{"compound": "PbSnTe2", "space_group": "Amm2", "system": "freestanding sheet, 2 monolayers", "method": "rSCAN", "orientationally averaged effective hole mass (harmonic average) [m0]": 0.119}
{"compound": "AlGaGe2S6", "space_group": "P312", "method": "r2SCAN+D3(BJ)", "orientationally averaged effective hole mass (harmonic average) [m0]": 1.038, "median optical transition energy [eV]": 5.828, "enthalpy of mixing ΔH_mix from the P-31m end members AlGeS3 and GaGeS3 [meV per atom]": 0.826}
{"compound": "MgZn3Hf4N8", "space_group": "C2", "method": "GGA-PBEsol", "remark": "doubtful: it relaxed to a cell whose proportions differ from the given one's by over 8%", "orientationally averaged effective hole mass (harmonic average) [m0]": 1.779, "median optical transition energy [eV]": 5.940, "enthalpy of mixing ΔH_mix from the I-42d end members ZnHfN2 and MgHfN2 [meV per atom]": 1.050}
{"compound": "IrSbP", "space_group": "P21/c", "method": "TASK", "remark": "doubtful", "orientationally averaged effective hole mass (harmonic average) [m0]": 0.327}
{"compound": "Ca2PbBr6", "space_group": "P-31m", "method": "r2SCAN+rVV10", "orientationally averaged effective hole mass (harmonic average) [m0]": 0.701}
{"compound": "Al5N3As2", "space_group": "C2", "method": "r²SCAN", "orientationally averaged effective hole mass (harmonic average) [m0]": 1.375}
{"compound": "CuIrS2", "space_group": "P21/m", "method": "GGA-PBEsol", "remark": "doubtful", "orientationally averaged effective hole mass (harmonic average) [m0]": 0.786}
{"compound": "SnGeN2", "space_group": "Ima2", "method": "TASK", "orientationally averaged effective hole mass (harmonic average) [m0]": 0.588}